{"compound": "orthorhombic VRuAs", "space_group": "#62", "method": "r²SCAN", "ρ [g cm⁻³]": 8.60, "cohesive energy [eV per atom]": 5.06, "density of states at the Fermi energy [per eV per atom]": 0.145}
{"compound": "orthorhombic MgNpRuO6", "space_group": "#47", "method": "r²SCAN", "volume [Å³/atom]": 14.9}
{"compound": "hexagonal Y2ReFe3", "space_group": "#194", "method": "r²SCAN", "volume [Å³/atom]": 17.3}
{"compound": "NiSnSb2", "space_group": "Immm", "method": "r²SCAN", "modulus of rigidity (G) [GPa]": 36, "Young modulus [GPa]": 93}
{"compound": "Y4FeAs4O", "space_group": "P21/m", "method": "r2SCAN+rVV10", "volume [Å³/atom]": 21.8}
{"compound": "NiHf2GeTe5", "space_group": "P-3m1", "method": "r2SCAN+rVV10", "ΔH_f [eV per atom]": -0.66}
{"compound": "tetragonal SrCdHf2O6", "space_group": "#137", "method": "r²SCAN", "modulus of rigidity (G) [GPa]": 96, "Young modulus [GPa]": 246}
{"compound": "tetragonal BaFeZnAs2", "space_group": "#129", "method": "revTPSS", "magnetic moment per atom [Bohr magnetons per atom]": 0.00}